Cd3SeTe2 in Imm2 by r²SCAN -> longest Se–neighbour distance in the first coordination sphere 2.695 angstrom